Calculated properties

- InGa4PSb4 (I-4): optB86b-vdW heat of formation -0.14 eV/atom